OCH3-bearing α-cristobalite SiO2(101), 4.9 per nm², one impact of a neutral 25 eV Ar atom, θ_i = 0°, impact parameters 2.00 Å to H (1.9 Å above the top) and 1.51 Å to H (0.6 Å above the top), T = 0 K, depth zero at the host's topmost atom and positive inward
functional: r2SCAN molecular dynamics
remark: one trajectory, not a mean
depth of the projectile at t = 37.5 fs: -0.23 Å
depth of the projectile at t = 44 fs: 0.41 Å
depth of the projectile at t = 66.1 fs: 2.33 Å
depth of the projectile at t = 93 fs: 4.27 Å
depth of the projectile at t = 103.2 fs: 4.70 Å
depth of the projectile at t = 171.6 fs: 3.76 Å

Br/Si(100)-(2×1) (two Br per dimer, one on each atom), one impact of a neutral 5 eV Cl atom, normal incidence, aimed 0.1 Å from the highest Si atom, on a line passing 0.77 Å from an Br 2.1 Å above the top and 0.10 Å from an Si at the top, slab at 0 K, depths below the host's highest atom, negative above it
functional: r2SCAN molecular dynamics
remark: one trajectory, not a mean
depth of the projectile at t = 1.3 fs: -5.88 Å
depth of the projectile at t = 13 fs: -5.25 Å
depth of the projectile at t = 24.7 fs: -4.62 Å
depth of the projectile at t = 36.7 fs: -4.00 Å
depth of the projectile at t = 45.6 fs: -3.66 Å
depth of the projectile at t = 57.5 fs: -3.56 Å

β-Si3N4(0001) with 6.0 Si-H and 6.0 NH per nm², one impact of a neutral 25 eV Ar atom, incident along the normal, aimed at a point 0.1 Å from the highest Si atom, on a line that passes 0.90 Å from H 1.0 Å above the top and 0.10 Å from Si 0.1 Å below the top, slab at 0 K, depths below the host's highest atom, negative above it
functional: r2SCAN molecular dynamics
remark: one trajectory, not a mean
depth of the projectile at t = 55.2 fs: -1.33 Å
depth of the projectile at t = 72.6 fs: -1.93 Å
depth of the projectile at t = 89.8 fs: -2.56 Å

F-covered W(110) (14.2 F nm⁻², added to the bare surface), one impact of a neutral 15 eV Ar atom, incident along the normal, aimed at a point 0.1 Å from the middle of the widest gap between the top atoms, on a line that passes 1.92 Å from F 1.6 Å above the top and 1.74 Å from F 1.2 Å above the top, slab at 0 K, depths below the host's highest atom, negative above it
functional: r2SCAN molecular dynamics
remark: one trajectory, not a mean
depth of the projectile at t = 55.1 fs: -1.61 Å
depth of the projectile at t = 69.2 fs: -2.17 Å
depth of the projectile at t = 82.9 fs: -2.81 Å
depth of the projectile at t = 96.1 fs: -3.45 Å
depth of the projectile at t = 109.1 fs: -4.08 Å